Crystal	Symmetry	System	Method	Remark	Result
In<sub>5</sub>Sn intermetallic	R32	+2% biaxial strain in the (0001) plane, other dimensions held	SevenNet-l3i5 (machine-learned potential)	doubtful: it relaxed to a cell whose proportions differ from the given one's by over 8%	strain energy per atom 4.796 meV/atom; mean biaxial stress (tension positive) 1.294 GPa
GeHf<sub>2</sub>O<sub>8</sub>Si	I-4m2	+4.5% shear strain between [110] and [001]	PBE	-	electron band mass 0.62 m_e